Calculated properties

PtSnS4 [C2/m]; PET-MAD-S 1.6+D3(BJ) (machine-learned potential); heat of formation -0.57 eV/atom
BaPbO3 [Imma], +0.5% uniaxial strain along [100]; DFT-r2SCAN; maximum distance from Pb to its first-shell neighbors 2.180 angstrom; mean ε_trans -0.120 %
AuAgSn2 [P-3m1]; vdW-DF-cx; heat of formation -0.05 eV/atom
MoHfSiN [R3m]; LAK; density of states within about 0.2 eV of the Fermi energy 0.674 states/eV per atom; ⟨vF⟩ 3.242 10⁵ m/s